Computed values

crystal  case  functional  remark  activation energy for defect diffusion (charge +1, 100–400 °C) [eV]  log10 of the frequency factor D0 for diffusion in cm²/s, charge +1, 100–400 °C
a-Sn-Zn-O (Sn:Zn = 1:1) containing an H_i defect  155-atom sample no. 2  HISS + transition-state theory with r²SCAN prefactors  a learned potential made the glass; the activation energy is too high, to judge by measurements on In-Ga-Zn oxides  1.17  -1.9
a-In-Ge-O (In:Ge = 5:1) containing an H_i defect  155-atom sample no. 2  DD-PBE0 + transition-state theory with r²SCAN prefactors  a learned potential made the glass; the activation energy is too high, to judge by measurements on In-Ga-Zn oxides; corrected for the glass's own relaxation  1.31  -2.0